Calculated properties

Ca2FeCo3Si2P2 [C2], +2.4% biaxial strain in the (001) plane, other dimensions held | optB88-vdW | density of states within about 0.2 eV of the Fermi energy: 0.530 states/eV per atom | E(ε) − E(0): 12.58 meV/atom | average in-plane stress (tensile positive): 5.134 GPa
orthorhombic Ag1 Cu5 [Pmmm, orthorhombic] | DFT-PBEsol | density of states within about 0.2 eV of the Fermi energy: 0.290 states/eV per atom